Calculations on a C atom (in C4H9O; bonded to O and 3 C) of reacted tBuOH (split into C4H9O (on Hf) and H (on O)) on pristine (-111) facet of m-HfO2 (adsorbate coverage of 0.76 per nm²) with HSE06 ΔSCF on r²SCAN+rVV10 geometries (remark: its lab check passed, but had no case like this; other products may be lower) yield a C 1s core ionization energy (relative to the vacuum level of the surface with no adsorbate, calibrated using one experimental peak) of 291.54 eV.
With PBEsol ΔSCF on r²SCAN+rVV10 geometries, we obtain for a C atom (in C3H6O2; bonded to 3 H and C) of reacted EtCOOH (turned into C4H9O2 (with CH3 from the slab, on Si)) on TMS-silylated amorphous SiO2 with 2.1 O-SiMe3 and 2.1 OH per nm² (adsorbate coverage of 0.69 per nm²) (remark: its lab check passed, but had no case like this; one small patch, and a learned potential made the glass; the surface is metastable, as it has a lower form; other products may be lower) a C 1s core ionization energy (relative to the vacuum level of the surface with no adsorbate, calibrated using one experimental peak) of 289.69 eV.
With HSE06 ΔSCF on r²SCAN+rVV10 geometries, we obtain for a C atom (bonded to H, C and N; one of 2 alike) of intact adsorbed pyridine on bare Si(111), with adatoms and rest atoms (2×2) (coverage 0.65 per nm²) (remark: the real surface's full reconstruction is left out; less sure, as electrons probably drifted into a level that the hole pulls down) a C 1s core ionization energy (relative to the vacuum level of the surface with no adsorbate, calibrated using one experimental peak) of 289.66 eV.